DFT results

[DFT-r2SCAN] YPd2Si2 [I4/mmm, No. 139] (remark: not checked against measurements): electron-phonon coupling constant λ = 0.381, transport electron-phonon coupling constant λ_tr (along a) = 0.439, transport electron-phonon coupling constant λ_tr (along c) = 0.382, logarithmic average phonon energy ω_log = 16.9 meV
[DFT-r2SCAN] L10 MgIn (remark: not checked against measurements): electron-phonon coupling constant λ = 0.488, transport electron-phonon coupling constant λ_tr (along a) = 0.426, transport electron-phonon coupling constant λ_tr (along c) = 0.442, logarithmic average phonon energy ω_log = 10.7 meV
[r2SCAN + spin-orbit coupling] beta-MgPd3 [Pm-3m, No. 221] (remark: not checked against measurements): electron-phonon coupling constant λ = 0.280, transport electron-phonon coupling constant λ_tr = 0.291, logarithmic average phonon energy ω_log = 11.7 meV
[RPBE] D019 MoRh3 [P63/mmc, No. 194] (remark: not checked against measurements): electron-phonon coupling constant λ = 0.441, transport electron-phonon coupling constant λ_tr (along a) = 0.419, transport electron-phonon coupling constant λ_tr (along c) = 0.436, logarithmic average phonon energy ω_log = 20.1 meV